First-principles data

r2SCAN meta-GGA predicts that hafnium substituting for zirconium in AlZr2Sc (P4/mmm) (Hf doping level: 12.5%) has a lattice parameter a of 4.371 angstrom, a cell parameter along the c axis of 4.379 angstrom, a ⟨d⟩ from the doped site to its 12 NNs of 3.086 angstrom and a ΔV_atom/V_atom of -0.330 %.

r2SCAN+D3(BJ) predicts that indium substituting for hafnium in Sn3HfS7Te (P3m1) (sublattice concentration 1/4) has a lattice parameter a of 3.703 angstrom, a cell parameter along the c axis of 23.98 angstrom, a ⟨d⟩ from the doped site to its 6 NNs of 2.622 angstrom and a ΔV_atom/V_atom of -0.924 %.

r2SCAN+rVV10 predicts that As substituting for Se (next to 3 Sb) in Ge2Sb4Se3Te5 (Cm) (1 in 9) has a lattice parameter a of 7.156 angstrom, a b-axis lattice constant of 4.149 angstrom, a cell parameter along the c axis of 27.22 angstrom, a ⟨d⟩ from the doped site to its 3 NNs of 2.749 angstrom and a ΔV_atom/V_atom of -1.257 %.

DFT (PBEsol) predicts that arsenic substituting for sulfur (next to 2 Cu and 2 Fe) in Fe2CuS3 (Pnma) (sublattice concentration 1/12) (remark: doubtful: the run may have ended in a false, metastable or unconverged electronic or spin state) has a lattice parameter a of 5.875 angstrom, a b-axis lattice constant of 9.690 angstrom, a cell parameter along the c axis of 6.212 angstrom, a ⟨d⟩ from the doped site to its 4 NNs of 2.342 angstrom and a ΔV_atom/V_atom of 0.681 %.

r2SCAN meta-GGA gives NiPdCa3 (P2_1/m) a lattice parameter a of 7.940 angstrom, a b-axis lattice constant of 4.189 angstrom, a cell parameter along the c axis of 8.190 angstrom, a density of 3.786 g cm⁻³, an avg. NN distance r_NN of 2.775 angstrom and a conventional unit cell angle β of 113.2 deg.

r2SCAN meta-GGA predicts that boron substituting for germanium in LiNbO3-type zinc metagermanate (R3c) (sublattice concentration 1/8) has a lattice parameter a of 4.978 angstrom, a cell parameter along the c axis of 13.36 angstrom, a ⟨d⟩ from the doped site to its 6 NNs of 2.121 angstrom and a ΔV_atom/V_atom of 0.798 %.

HSE06 hybrid DFT gives Hf substituting for Li (site 2 of 2) in hexagonal LiO (P63/mmc) (1 in 16) a lattice parameter a of 3.092 angstrom, a cell parameter along the c axis of 8.268 angstrom, a ⟨d⟩ from the doped site to its 6 NNs of 2.052 angstrom and a ΔV_atom/V_atom of 6.756 %.

r2SCAN meta-GGA predicts that PdPtCo2Ge2 (P4mm) has a lattice parameter a of 3.621 angstrom and a cell parameter along the c axis of 6.228 angstrom.

r2SCAN meta-GGA gives Sb substituting for P (site 2 of 2) in Al3NPAs (P1) (1 in 8) a lattice parameter a of 3.652 angstrom, a b-axis lattice constant of 6.036 angstrom, a cell parameter along the c axis of 9.750 angstrom, a ⟨d⟩ from the doped site to its 4 NNs of 2.539 angstrom and a ΔV_atom/V_atom of 1.753 %.

HSE06 hybrid DFT predicts that fluorine substituting for oxygen in TlBaO6I (P312) (sublattice concentration 1/18) has a lattice parameter a of 5.591 angstrom, a cell parameter along the c axis of 5.631 angstrom and a ΔV_atom/V_atom of 1.744 %.

r2SCAN+D3(BJ) gives gallium substituting for silicon in silicon(IV) sulfide (P2_1/c) (sublattice concentration 1/12) a lattice parameter a of 6.226 angstrom, a b-axis lattice constant of 7.744 angstrom, a cell parameter along the c axis of 5.865 angstrom, a ⟨d⟩ from the doped site to its 4 NNs of 2.273 angstrom and a ΔV_atom/V_atom of 0.024 %.

r2SCAN meta-GGA predicts that zirconium substituting for vanadium in A15 AuV3 (sublattice concentration 1/24) (remark: doubtful) has a lattice parameter a of 4.903 angstrom, a ⟨d⟩ from the doped site to its 14 NNs of 2.916 angstrom and a ΔV_atom/V_atom of 3.935 %.

r2SCAN meta-GGA predicts that N substituting for B in YRh3B2 (P6/mmm) (1 in 12) has a lattice parameter a of 5.363 angstrom, a cell parameter along the c axis of 3.145 angstrom, a ⟨d⟩ from the doped site to its 6 NNs of 2.205 angstrom and a ΔV_atom/V_atom of -0.202 %.

r2SCAN meta-GGA predicts that Hf2Ge (I4/mcm) has a lattice parameter a of 6.596 angstrom and a cell parameter along the c axis of 5.294 angstrom. When it is measured, a = 6.58, c = 5.37 Å (CuAl2 type).

r2SCAN meta-GGA predicts that As substituting for P in TaPO5 (P4/nmm) (1 in 8) has a lattice parameter a of 6.482 angstrom, a cell parameter along the c axis of 3.996 angstrom, a ⟨d⟩ from the doped site to its 4 NNs of 1.658 angstrom and a ΔV_atom/V_atom of 0.900 %.

r2SCAN meta-GGA gives Nb substituting for Sc (7-fold site) in Sc4Ir3 (R-3m) (1 in 16) a lattice parameter a of 4.511 angstrom, a cell parameter along the c axis of 22.11 angstrom, a ⟨d⟩ from the doped site to its 7 NNs of 2.693 angstrom and a ΔV_atom/V_atom of -0.235 %.

DFT (PBEsol) gives ruthenium substituting for iron in Ir3FeLa2P4 (P-4m2) (sublattice concentration 1/4) a lattice parameter a of 4.149 angstrom, a cell parameter along the c axis of 9.497 angstrom, a ⟨d⟩ from the doped site to its 4 NNs of 2.482 angstrom and a ΔV_atom/V_atom of 0.477 %.

r2SCAN+D3(BJ) gives arsenic substituting for sulfur (site 4 of 5) in Sn2Zr2S5Se3 (P3m1) (sublattice concentration 1/20) a lattice parameter a of 3.732 angstrom, a cell parameter along the c axis of 23.83 angstrom, a ⟨d⟩ from the doped site to its 3 NNs of 2.704 angstrom and a ΔV_atom/V_atom of -0.290 %.

r2SCAN meta-GGA predicts that tantalum substituting for copper (site 2 of 2) in famatinite-type Cu3AsSe4 (sublattice concentration 1/15) has a lattice parameter a of 5.593 angstrom, a cell parameter along the c axis of 11.30 angstrom, a ⟨d⟩ from the doped site to its 4 NNs of 2.406 angstrom and a ΔV_atom/V_atom of 3.257 %.

r2SCAN meta-GGA predicts that IrCs2Cl4Br2 (I4/mmm) has a lattice parameter a of 7.558 angstrom, a cell parameter along the c axis of 9.895 angstrom, a density of 4.463 g cm⁻³, an avg. NN distance r_NN of 2.668 angstrom and an average distance between each Br atom and its closest neighbour of 2.474 angstrom.

r2SCAN meta-GGA predicts that Zn3Hg2CdTe6 (Pm) has a lattice parameter a of 7.784 angstrom, a b-axis lattice constant of 4.470 angstrom and a cell parameter along the c axis of 10.98 angstrom.

r2SCAN+D3(BJ) predicts that Zn substituting for Nb in 1T-NbS2 (P-3m1) (1 in 9) has a lattice parameter a of 3.406 angstrom, a cell parameter along the c axis of 5.827 angstrom, a ⟨d⟩ from the doped site to its 6 NNs of 2.494 angstrom and a ΔV_atom/V_atom of 1.216 %.

DFT (PBEsol) predicts that Se substituting for S in AgCNS (C2/c) (1 in 8) has a lattice parameter a of 9.237 angstrom, a b-axis lattice constant of 7.846 angstrom, a cell parameter along the c axis of 7.832 angstrom, an avg. dopant–NN distance of 1.805 angstrom and a ΔV_atom/V_atom of 1.268 %.

r2SCAN meta-GGA predicts that RhRu3 (P6_3/mmc) has a lattice parameter a of 5.407 angstrom and a cell parameter along the c axis of 4.275 angstrom.